First-principles data

| compound | symmetry | case | functional | remark | maximum distance from Ir to its first-shell neighbors [Å] | dilatation ΔV/V [%] |
|---|---|---|---|---|---|---|
| monoclinic Mn3IrRhSe8 | Cm | at 2 GPa | PBEsol | not the ground state | 2.555 | -11.96 |